First-principles data

Compound  Space group  System  Theory  Result
MgAgZn2  I-4m2, No. 119  Ag_Mg⁰, cell size N_atoms = 32  r²SCAN  density of states within about 0.4 eV of the Fermi level 0.226 states/eV per atom
Cu5SnAs  P4/mmm, No. 123  P_As, substitution level 1/4  HSE  density of states within about 0.4 eV of the Fermi level 0.206 states/eV per atom
Nb3W2Mo  P4mm, No. 99  Mo_Nb⁰ (next to 4 Mo and 4 W), cell size N_atoms = 24  r²SCAN  density of states within about 0.4 eV of the Fermi level 0.618 states/eV per atom
La2Au4GaGe3  P-4m2, No. 115  Tl_Ga, substitution level 1/4  AM05  density of states within about 0.4 eV of the Fermi level 0.377 states/eV per atom
Y5Ag2In  I4/mcm, No. 140  V_Y⁰ (14-fold site), cell size N_atoms = 32  r2SCAN+D3(BJ)-ATM  density of states within about 0.4 eV of the Fermi level 1.109 states/eV per atom
CsCuF3  I4/mcm, No. 140  H_i⁰, cell size N_atoms = 30  r2SCAN+SOC  density of states within about 0.4 eV of the Fermi level 0.268 states/eV per atom
MnAl  Pm-3m, No. 221  Ni_Al, substitution level 1/16  HSE12s  density of states within about 0.4 eV of the Fermi level 0.279 states/eV per atom; spin polarisation near the Fermi level -44.02 %; net spin moment of the cell 58.7 μB; largest spin moment on one atom 3.850 μB
Ti2W3N5  P-6m2, No. 187  O_N (site 2 of 3), substitution level 1/20  GGA-PBEsol  density of states within about 0.4 eV of the Fermi level 0.342 states/eV per atom
La3W2N6  I4/mmm, No. 139  -  HSE  density of states within about 0.4 eV of the Fermi level 0.265 states/eV per atom
VPt4Pd2  C2/m, No. 12  neutral vanadium-on-palladium antisite, cell size N_atoms = 28  SG4  density of states within about 0.4 eV of the Fermi level 1.025 states/eV per atom
Ni4Ag3In3  P-3m1  -  LDA  density of states within about 0.4 eV of the Fermi level 0.580 states/eV per atom
Ti2Sn3S6Se4  P-1  Cl substituting for S (next to 1 Ti), 1 in 12  HISS  density of states within about 0.4 eV of the Fermi level 0.075 states/eV per atom